Computed values

crystal	space group	case	method	remark	effective mass of electrons [m₀]	observed
TiO2(B)	C2/m, monoclinic	uniaxially strained by -1% along [010]	PBE	doubtful	1.97	unstrained TiO2 (anatase, I41/amd): electron mass 1 m_e (approximate)
orthorhombic BaSrHfPbO6	Pmmm, orthorhombic	in the unit cell of BaSrHfTiO6	PBE	doubtful	0.35	-
rhombohedral CdHgZn3S5	R3m, rhombohedral	biaxial ε∥ = +0.8%, (0001) plane	r²SCAN	-	0.16	-
rhombohedral K2ClBr	R-3m, rhombohedral	-	AM05	-	0.42	-
orthorhombic ZrTi3O8	C222, orthorhombic	shear strain of +2.4% between the [100] and [010] directions	GFN1-xTB (tight binding)	doubtful: the cells may differ in a second way, such as a distortion that only some of them made, so their differences needn't come from the stated change	1.57	-
monoclinic LaCuSTe	P21/c, monoclinic	biaxial ε∥ = +1.5%, (010) plane	r²SCAN	-	0.40	-
monoclinic Cs2HgCl4	P21, monoclinic	+1.6% biaxial strain in (010), no Poisson relaxation	GLLB-SC	-	0.99	-
β-Sn3N4	P63/m	-	r²SCAN	-	0.11	-
rhombohedral MgCdS2	R-3m, rhombohedral	biaxial ε∥ = +0.75%, (0001) plane	PBEsol	-	0.28	-
In5Ga3Te8	P3m1	-	r2SCAN+D3(BJ)	doubtful	0.11	-
KInS2	R-3m	on the lattice of KLuS2	rSCAN	-	0.23	-
cubic SrZrO3	Pm-3m	-	LDA	-	0.47	-
HfTiO4	P-421m	+0.5% uniaxial strain along [100]	PBE	doubtful	3.42	-
InBN2	Pmn21	-	LDA	-	0.36	-
orthorhombic Sc3TaO7	C2221, orthorhombic	+2% biaxial strain in (001), no Poisson relaxation	revTPSS	-	1.34	-
tetragonal Cs2Pb2Cl3Br3	P-4m2, tetragonal	pressure: 2 GPa	PBE+D3(BJ)	-	0.20	-